Computed values

hafnium zirconium niobium nitride (HfZr3Nb2N6) (P-6m2) was studied in PET-MAD-S 1.6 (machine-learned potential), where its isotropic shear modulus μ (Hill approximation) equals 174.7 GPa, its Hill-averaged Young's modulus equals 422.5 GPa, its stiffness matrix element C11 equals 489.1 GPa, its stiffness matrix element C12 equals 137.6 GPa, its stiffness matrix element C13 equals 97.02 GPa and its stiffness matrix element C33 equals 539.6 GPa.
Within r²SCAN, calcium iron oxide (Ca2FeO3) (Immm) (remark: doubtful) is found to have an isotropic shear modulus μ (Hill approximation) of 64.01 GPa, a Hill-averaged Young's modulus of 157.9 GPa, a maximum spin magnetic moment on a single atom of 3.432 μB, a Poisson's ratio (Voigt–Reuss–Hill average) of 0.234, a polycrystalline longitudinal sound velocity of 6.803 km s⁻¹ and a polycrystalline transverse sound velocity of 4.010 km s⁻¹.
Within PET-OMAD-S (machine-learned potential), barium gold arsenide (Ba2AuAs) (Fm-3m) is found to have an isotropic shear modulus μ (Hill approximation) of 20.94 GPa, a Hill-averaged Young's modulus of 53.20 GPa, a stiffness matrix element C11 of 76.83 GPa, a stiffness matrix element C12 of 19.56 GPa, a stiffness matrix element C44 of 16.95 GPa and a Poisson's ratio (Voigt–Reuss–Hill average) of 0.271.
tantalum oxide (Ta2O5) (Cmmm) (at 6 GPa) was studied in GGA-PBEsol, where its isotropic shear modulus μ (Hill approximation) equals 65.92 GPa, its Hill-averaged Young's modulus equals 182.1 GPa, its Poisson's ratio (Voigt–Reuss–Hill average) equals 0.381, its polycrystalline longitudinal sound velocity equals 6.646 km s⁻¹ and its polycrystalline transverse sound velocity equals 2.912 km s⁻¹. Experimentally, Ta2O5 (amorphous) has a Young's modulus of 140 GPa (film). Experimentally, Ta2O5 (phase not stated) has a shear modulus of 58 GPa (effective C44 of textured sputtered film, surface acoustic waves), a Poisson's ratio of 0.23 (deposited film), a longitudinal speed of sound of 4.8 km/s (textured sputtered film, surface acoustic waves) and a transverse speed of sound of 2.6 km/s (textured sputtered film, surface acoustic waves).
hafnium molybdenum carbide (Hf2MoC3) (P-3m1) was studied in PET-OMat-S (machine-learned potential), where its isotropic shear modulus μ (Hill approximation) equals 182.3 GPa, its Hill-averaged Young's modulus equals 445.8 GPa, its stiffness matrix element C11 equals 501.1 GPa, its stiffness matrix element C12 equals 140.2 GPa, its stiffness matrix element C13 equals 161.1 GPa and its stiffness matrix element C33 equals 483.5 GPa.
Within PET-OMAD-S (machine-learned potential), IrRhCdGa (F-43m) is found to have an isotropic shear modulus μ (Hill approximation) of 60.85 GPa, a Hill-averaged Young's modulus of 165.5 GPa, a stiffness matrix element C11 of 259.3 GPa, a stiffness matrix element C12 of 164.9 GPa, a stiffness matrix element C44 of 72.14 GPa and a Poisson's ratio (Voigt–Reuss–Hill average) of 0.360.
Within PET-OMat-S (machine-learned potential), GaAlB2N4 (Amm2) is found to have an isotropic shear modulus μ (Hill approximation) of 170.4 GPa, a Hill-averaged Young's modulus of 415.9 GPa, a Poisson's ratio (Voigt–Reuss–Hill average) of 0.220, an empirically predicted hardness H_V of 25.74 GPa, a polycrystalline longitudinal sound velocity of 10.49 km s⁻¹ and a polycrystalline transverse sound velocity of 6.285 km s⁻¹.
Within PET-OMAD-S (machine-learned potential), tungsten tantalum silicide (W2TaSi6) (Fmmm) is found to have an isotropic shear modulus μ (Hill approximation) of 151.8 GPa, a Hill-averaged Young's modulus of 363.9 GPa, a Poisson's ratio (Voigt–Reuss–Hill average) of 0.198, a polycrystalline longitudinal sound velocity of 6.464 km s⁻¹, a polycrystalline transverse sound velocity of 3.965 km s⁻¹ and a Debye characteristic temperature from elastic data of 544.5 K.
Within PET-OMat-S (machine-learned potential), LiN3 (R-3m) (remark: doubtful: the cell is unstable against strain in DFT) is found to have an isotropic shear modulus μ (Hill approximation) of 15.61 GPa, a Hill-averaged Young's modulus of 40.42 GPa, a stiffness matrix element C11 of 46.02 GPa, a stiffness matrix element C12 of 13.76 GPa, a stiffness matrix element C13 of 15.01 GPa and a stiffness matrix element C33 of 155.0 GPa.
barium silver cadmium arsenide (Ba3Ag2Cd2As4) (P-3m1) was studied in MACE-MPA-0 (machine-learned potential), where its isotropic shear modulus μ (Hill approximation) equals 26.73 GPa, its Hill-averaged Young's modulus equals 67.03 GPa, its stiffness matrix element C11 equals 93.82 GPa, its stiffness matrix element C12 equals 30.59 GPa, its stiffness matrix element C13 equals 25.26 GPa and its stiffness matrix element C33 equals 65.90 GPa.
Within PET-OMAD-S (machine-learned potential), CsCl-type CoAl is found to have an isotropic shear modulus μ (Hill approximation) of 114.3 GPa, a Hill-averaged Young's modulus of 283.0 GPa, a stiffness matrix element C11 of 287.0 GPa, a stiffness matrix element C12 of 126.5 GPa, a stiffness matrix element C44 of 144.9 GPa and a highest zone-center phonon frequency of the computed cell of 391.4 1/cm. In the lab, it shows a Young's modulus of 294 GPa (B2).
Within SevenNet-0 (machine-learned potential), KLi2PS4 (I-42m) is found to have an isotropic shear modulus μ (Hill approximation) of 10.19 GPa, a Hill-averaged Young's modulus of 26.46 GPa, a stiffness matrix element C11 of 39.13 GPa, a stiffness matrix element C12 of 19.60 GPa, a stiffness matrix element C13 of 14.85 GPa and a stiffness matrix element C33 of 26.22 GPa.
Within PET-OMAD-S (machine-learned potential), MgPd2Ga intermetallic (Fm-3m) is found to have an isotropic shear modulus μ (Hill approximation) of 24.61 GPa, a Hill-averaged Young's modulus of 69.36 GPa, a stiffness matrix element C11 of 131.9 GPa, a stiffness matrix element C12 of 125.0 GPa, a stiffness matrix element C44 of 66.33 GPa and a Poisson's ratio (Voigt–Reuss–Hill average) of 0.409.
CsScS2 (P63/mmc) was studied in PET-OMAD-S+D3(BJ) (machine-learned potential), where its isotropic shear modulus μ (Hill approximation) equals 34.12 GPa, its Hill-averaged Young's modulus equals 85.13 GPa, its stiffness matrix element C11 equals 94.38 GPa, its stiffness matrix element C12 equals 33.44 GPa, its stiffness matrix element C13 equals 31.92 GPa and its stiffness matrix element C33 equals 125.5 GPa.
AgHg2BSe3S (Pmn21) was studied in GGA-PBEsol, where its isotropic shear modulus μ (Hill approximation) equals 19.95 GPa, its Hill-averaged Young's modulus equals 54.07 GPa, its highest zone-center phonon frequency of the computed cell equals 641.5 1/cm, its E_mix (ref. AgHg2BS4 and AgHg2BSe4, both Pmn21) equals -5.809 meV/atom, its Poisson's ratio (Voigt–Reuss–Hill average) equals 0.355 and its polycrystalline longitudinal sound velocity equals 3.501 km s⁻¹.
zinc mercury selenide (ZnHg4Se5) (I-4m2) was studied in Stillinger-Weber (force field), where its isotropic shear modulus μ (Hill approximation) equals 19.89 GPa, its Hill-averaged Young's modulus equals 53.17 GPa, its stiffness matrix element C11 equals 85.97 GPa, its stiffness matrix element C12 equals 34.53 GPa, its stiffness matrix element C13 equals 43.08 GPa and its stiffness matrix element C33 equals 74.14 GPa.
Within PET-MAD-S 1.6 (machine-learned potential), calcium tin fluoride (Ca3SnF2) (Cmcm) is found to have an isotropic shear modulus μ (Hill approximation) of 26.16 GPa, a Hill-averaged Young's modulus of 64.79 GPa, a Poisson's ratio (Voigt–Reuss–Hill average) of 0.238, a polycrystalline longitudinal sound velocity of 4.796 km s⁻¹, a polycrystalline transverse sound velocity of 2.812 km s⁻¹ and a Debye characteristic temperature from elastic data of 325.6 K.
beryllium osmium silicide (BeOsSi) (I4mm) was studied in MACE-MPA-0 (machine-learned potential), where its isotropic shear modulus μ (Hill approximation) equals 156.9 GPa, its Hill-averaged Young's modulus equals 395.6 GPa, its stiffness matrix element C11 equals 450.2 GPa, its stiffness matrix element C12 equals 169.8 GPa, its stiffness matrix element C13 equals 165.7 GPa and its stiffness matrix element C33 equals 593.5 GPa.
B2GaAl2N5 (I-4m2) was studied in PET-OMAD-S+D3(BJ) (machine-learned potential), where its isotropic shear modulus μ (Hill approximation) equals 155.1 GPa, its Hill-averaged Young's modulus equals 386.2 GPa, its stiffness matrix element C11 equals 503.1 GPa, its stiffness matrix element C12 equals 60.94 GPa, its stiffness matrix element C13 equals 173.9 GPa and its stiffness matrix element C33 equals 457.6 GPa.
Ge3CO8 (C2) was studied in SevenNet-0 (machine-learned potential), where its isotropic shear modulus μ (Hill approximation) equals 17.03 GPa, its Hill-averaged Young's modulus equals 44.89 GPa, its Poisson's ratio (Voigt–Reuss–Hill average) equals 0.318, its polycrystalline longitudinal sound velocity equals 4.517 km s⁻¹, its polycrystalline transverse sound velocity equals 2.332 km s⁻¹ and its Debye characteristic temperature from elastic data equals 309.7 K.
MgCdZn2Se4 (I-42m) was studied in MACE-MPA-0+D3(BJ) (machine-learned potential), where its isotropic shear modulus μ (Hill approximation) equals 18.57 GPa, its Hill-averaged Young's modulus equals 50.02 GPa, its stiffness matrix element C11 equals 66.34 GPa, its stiffness matrix element C12 equals 47.08 GPa, its stiffness matrix element C13 equals 47.94 GPa and its stiffness matrix element C33 equals 70.81 GPa.
CaLaPt2Zn2 intermetallic (P-3m1) was studied in GGA-PBEsol, where its isotropic shear modulus μ (Hill approximation) equals 18.06 GPa, its Hill-averaged Young's modulus equals 49.96 GPa, its stiffness matrix element C11 equals 139.2 GPa, its stiffness matrix element C12 equals 113.4 GPa, its stiffness matrix element C13 equals 57.20 GPa and its stiffness matrix element C33 equals 54.60 GPa.
rock-salt NaF (Fm-3m) was studied in LDA, where its isotropic shear modulus μ (Hill approximation) equals 37.95 GPa, its Hill-averaged Young's modulus equals 94.85 GPa, its stiffness matrix element C11 equals 138.2 GPa, its stiffness matrix element C12 equals 25.60 GPa and its stiffness matrix element C44 equals 28.99 GPa. Experiment gives it a shear modulus of 30.7 GPa, a Young's modulus of 76 GPa, a C11 of 97 GPa (295 K), a C12 of 24.4 GPa (rock-salt) and a C44 of 28 GPa (single crystal).
HfP2O6F2 (P-3m1) was studied in rVV10, where its isotropic shear modulus μ (Hill approximation) equals 30.61 GPa, its Hill-averaged Young's modulus equals 72.97 GPa, its stiffness matrix element C11 equals 170.8 GPa, its stiffness matrix element C12 equals 56.43 GPa and its stiffness matrix element C13 equals 18.78 GPa.
CuPb2P3 (Imm2) was studied in PET-OMAD-S (machine-learned potential), where its isotropic shear modulus μ (Hill approximation) equals 18.95 GPa, its Hill-averaged Young's modulus equals 51.50 GPa, its Poisson's ratio (Voigt–Reuss–Hill average) equals 0.359, its polycrystalline longitudinal sound velocity equals 3.617 km s⁻¹, its polycrystalline transverse sound velocity equals 1.698 km s⁻¹ and its Debye characteristic temperature from elastic data equals 197.2 K.
rubidium sodium scandium selenide (RbNa2Sc3Se6) (Cm) was studied in PET-OMat-S (machine-learned potential), where its isotropic shear modulus μ (Hill approximation) equals 20.43 GPa, its Hill-averaged Young's modulus equals 52.38 GPa, its Poisson's ratio (Voigt–Reuss–Hill average) equals 0.282, its polycrystalline longitudinal sound velocity equals 4.096 km s⁻¹, its polycrystalline transverse sound velocity equals 2.257 km s⁻¹ and its Debye characteristic temperature from elastic data equals 254.3 K.
Within PET-OMAD-S (machine-learned potential), yttrium bismuth vanadium oxide (YBiV2O8) (I-4m2) is found to have an isotropic shear modulus μ (Hill approximation) of 41.73 GPa, a Hill-averaged Young's modulus of 112.6 GPa, a highest zone-center phonon frequency of the computed cell of 871.1 1/cm, an E_mix (ref. BiVO4 and YVO4, both I41/amd) of 5.052 meV/atom, a Poisson's ratio (Voigt–Reuss–Hill average) of 0.349 and a polycrystalline longitudinal sound velocity of 5.806 km s⁻¹.
indium gallium arsenide (In3Ga2As5) (Imm2) was studied in GGA-PBEsol, where its isotropic shear modulus μ (Hill approximation) equals 31.59 GPa, its Hill-averaged Young's modulus equals 80.64 GPa, its Poisson's ratio (Voigt–Reuss–Hill average) equals 0.276, its empirically predicted hardness H_V equals 4.770 GPa, its polycrystalline longitudinal sound velocity equals 4.307 km s⁻¹ and its polycrystalline transverse sound velocity equals 2.394 km s⁻¹.
niobium tungsten molybdenum carbide (Nb2WMoC4) (P3m1) was studied in PET-OMat-S (machine-learned potential), where its isotropic shear modulus μ (Hill approximation) equals 166.6 GPa, its Hill-averaged Young's modulus equals 423.9 GPa, its stiffness matrix element C11 equals 532.3 GPa, its stiffness matrix element C12 equals 190.9 GPa, its stiffness matrix element C13 equals 161.5 GPa and its stiffness matrix element C33 equals 719.6 GPa.
ZrNbBi intermetallic (I4/mmm) was studied in PET-OMat-S (machine-learned potential), where its isotropic shear modulus μ (Hill approximation) equals 14.76 GPa, its Hill-averaged Young's modulus equals 42.17 GPa, its stiffness matrix element C11 equals 103.1 GPa, its stiffness matrix element C12 equals 92.64 GPa, its stiffness matrix element C13 equals 82.26 GPa and its stiffness matrix element C33 equals 185.8 GPa.
Ga2Al2P3Sb (R3m) was studied in PET-OMat-S (machine-learned potential), where its isotropic shear modulus μ (Hill approximation) equals 37.53 GPa, its Hill-averaged Young's modulus equals 94.52 GPa, its stiffness matrix element C11 equals 114.9 GPa, its stiffness matrix element C12 equals 39.16 GPa, its stiffness matrix element C13 equals 35.26 GPa and its stiffness matrix element C33 equals 141.4 GPa.
copper gallium nitride (Cu6Ga2N) (Fm-3m) was studied in PET-OMAD-S (machine-learned potential), where its isotropic shear modulus μ (Hill approximation) equals 30.80 GPa, its Hill-averaged Young's modulus equals 85.86 GPa, its stiffness matrix element C11 equals 187.9 GPa, its stiffness matrix element C12 equals 108.0 GPa, its stiffness matrix element C44 equals 25.87 GPa and its Poisson's ratio (Voigt–Reuss–Hill average) equals 0.394.